DFT results

Formula	Space group	Theory	Calculated band gap [eV]
ZrP2Se6	R3	HSE06 hybrid DFT	2.26